Crystal  Symmetry  Method  Result  experimental value
NpCdSn2  P4/mmm  DFT-r2SCAN  crystal density 9.72 g/cm³; energy of cohesion 3.33 eV atom⁻¹; DOS at E$_{F}$ 0.511 per eV per atom  -
AuCa$_{26}$S$_{27}$  I4/mmm, No. 139  DFT-r2SCAN  crystal density 2.82 g/cm³; energy of cohesion 4.88 eV atom⁻¹  -
GaPtLa  Pnma, No. 62  DFT-r2SCAN  crystal density 10.35 g/cm³; energy of cohesion 5.27 eV atom⁻¹; DOS at E$_{F}$ 0.504 per eV per atom  -
Th$_{3}$RbAs$_{4}$  R$\bar{3}$m, No. 166  DFT-PBE  crystal density 7.32 g/cm³; energy relative to the most stable decomposition products 17 meV/atom; energy of cohesion 5.10 eV atom⁻¹; DOS at E$_{F}$ 0.32 per eV per atom  -
PdTl$_{2}$Se$_{2}$  Pbam, No. 55  HSE06+D3  crystal density 9.15 g/cm³  -
CsNi3Sn5  P6/mmm  DFT-PBE  crystal density 6.16 g/cm³; energy relative to the most stable decomposition products 25 meV/atom; energy of cohesion 3.65 eV atom⁻¹; DOS at E$_{F}$ 0.64 per eV per atom  -
LaSCl  R-3m  r²SCAN+rVV10  crystal density 4.27 g/cm³; energy of cohesion 5.54 eV atom⁻¹  LaSCl (orthorhombic, α-CeSI type, Pbca): density 4.16 g/cm³ (X-ray density, X-ray powder diffraction)
NiPrAs$_{2}$  P4$_{2}$/mmc, No. 131  DFT-PBEsol  crystal density 7.44 g/cm³; DOS at E$_{F}$ 0.38 per eV per atom  -
InZnCdCu$_{3}$  R3m, No. 160  DFT-r2SCAN  crystal density 9.02 g/cm³; energy relative to the most stable decomposition products -1 meV/atom; energy of cohesion 2.83 eV atom⁻¹; DOS at E$_{F}$ 0.21 per eV per atom  -
NbSe$_{3}$ (niobium triselenide)  P2$_{1}$/m, No. 11  vdW-DF-cx  crystal density 6.56 g/cm³; energy relative to the most stable decomposition products 27 meV/atom; DOS at E$_{F}$ 0.29 per eV per atom  NbSe3 (monoclinic, Pm): density 6.406 g/cm³
monoclinic gadolinium aluminum borate  C2, No. 5  DFT-r2SCAN  crystal density 4.33 g/cm³; energy relative to the most stable decomposition products -19 meV/atom; energy of cohesion 6.75 eV atom⁻¹  -
ordered FeAs$_{0.5}$P$_{0.5}$  P2$_{1}$/c, No. 14  DFT-r2SCAN  crystal density 7.18 g/cm³; energy relative to the most stable decomposition products 24 meV/atom; energy of cohesion 4.16 eV atom⁻¹; DOS at E$_{F}$ 0.11 per eV per atom  -
PbRh$_{3}$B  Pm$\bar{3}$m, No. 221  DFT-r2SCAN  crystal density 12.15 g/cm³; energy relative to the most stable decomposition products 49 meV/atom; energy of cohesion 5.29 eV atom⁻¹; DOS at E$_{F}$ 0.28 per eV per atom  -
germanium disulfide-II  -  r²SCAN+rVV10  crystal density 3.25 g/cm³; energy relative to the most stable decomposition products -118 meV/atom; energy of cohesion 3.80 eV atom⁻¹  GeS2 (orthorhombic, Fdd2): density 3.01 g/cm³ (298 K); GeS2 (phase not stated): cohesive energy 3.63 eV per atom (heats of formation)
Cu$_{2}$ThLiP$_{2}$  P$\bar{3}$m1, No. 164  DFT-r2SCAN  crystal density 7.36 g/cm³; energy relative to the most stable decomposition products 58 meV/atom; energy of cohesion 4.51 eV atom⁻¹; DOS at E$_{F}$ 0.34 per eV per atom  -
Ca11Te9Br4  C2/m  r²SCAN+rVV10  crystal density 3.96 g/cm³; energy relative to the most stable decomposition products 28 meV/atom; energy of cohesion 4.18 eV atom⁻¹  -
MoCsO$_{2}$F$_{3}$  Imma, No. 74  DFT-r2SCAN  crystal density 4.11 g/cm³; energy of cohesion 4.80 eV atom⁻¹  MoCsO2F3 (phase not stated): density 4.21 g/cm³ (X-ray density, powder X-ray diffraction)
Nb$_{2}$CSe$_{2}$  R$\bar{3}$m, No. 166  r²SCAN+rVV10  crystal density 6.80 g/cm³; energy of cohesion 6.21 eV atom⁻¹; DOS at E$_{F}$ 0.149 per eV per atom  -
SrGeSi3O9  No. 188  DFT-r2SCAN  crystal density 3.70 g/cm³; energy relative to the most stable decomposition products 0 meV/atom; energy of cohesion 6.08 eV atom⁻¹  -
Co$_{2}$BaGe$_{2}$  I4/mmm, No. 139  DFT-r2SCAN  crystal density 6.59 g/cm³; energy of cohesion 4.18 eV atom⁻¹; DOS at E$_{F}$ 0.29 per eV per atom  -
Sn$_{9}$Cu$_{6}$Rh$_{14}$  C2/m, No. 12  DFT-PBEsol  crystal density 10.92 g/cm³; DOS at E$_{F}$ 0.48 per eV per atom  -
TlAsSe2  No. 4  DFT-r2SCAN  crystal density 6.05 g/cm³; energy of cohesion 2.76 eV atom⁻¹  -
CdI2-type germanium ditelluride  -  r²SCAN+rVV10  crystal density 6.40 g/cm³; energy relative to the most stable decomposition products 128 meV/atom; energy of cohesion 2.94 eV atom⁻¹; DOS at E$_{F}$ 0.61 per eV per atom  -
PtRhY$_{2}$  Fm$\bar{3}$m, No. 225  DFT-r2SCAN  crystal density 9.63 g/cm³; energy of cohesion 5.91 eV atom⁻¹; DOS at E$_{F}$ 0.43 per eV per atom  -
HAsO$_{2}$ (metaarsenous acid)  Iba2, No. 45  DFT-r2SCAN  crystal density 3.55 g/cm³; energy relative to the most stable decomposition products 32 meV/atom; energy of cohesion 3.87 eV atom⁻¹  -
Os2B3  P63/mmc  DFT-r2SCAN  crystal density 14.35 g/cm³; energy of cohesion 7.24 eV atom⁻¹; DOS at E$_{F}$ 0.16 per eV per atom  density 14.48 g/cm³ (hexagonal, theoretical density from lattice)
Y$_{2}$SrS$_{4}$  Fd$\bar{3}$m, No. 227  DFT-r2SCAN  crystal density 3.28 g/cm³; energy relative to the most stable decomposition products 83 meV/atom; energy of cohesion 5.50 eV atom⁻¹  Y2SrS4 (Th3P4 type, I-43d): density 4.2 g/cm³ (pycnometer)
La$_{2}$GeI$_{2}$  R$\bar{3}$m, No. 166  optB86b-vdW  crystal density 5.43 g/cm³; energy relative to the most stable decomposition products -9 meV/atom  -
Na$_{4}$SiO$_{4}$ (sodium orthosilicate)  C2/c, No. 15  DFT-r2SCAN  crystal density 2.65 g/cm³; energy relative to the most stable decomposition products 9 meV/atom; energy of cohesion 4.53 eV atom⁻¹  Na4SiO4 (β (low temperature)): density 2.58 g/cm³
Ta$_{5}$Si$_{2}$Sb  I4/mcm, No. 140  r²SCAN+rVV10  crystal density 13.47 g/cm³; energy relative to the most stable decomposition products 64 meV/atom; energy of cohesion 7.23 eV atom⁻¹; DOS at E$_{F}$ 0.44 per eV per atom  -
IrRuHoSi$_{2}$  P4/nmm, No. 129  DFT-r2SCAN  crystal density 10.49 g/cm³; energy relative to the most stable decomposition products 37 meV/atom; DOS at E$_{F}$ 0.33 per eV per atom  -
Ni$_{2}$Er$_{2}$I  Cmmm, No. 65  DFT-r2SCAN  crystal density 9.10 g/cm³; energy relative to the most stable decomposition products 206 meV/atom; DOS at E$_{F}$ 0.54 per eV per atom  -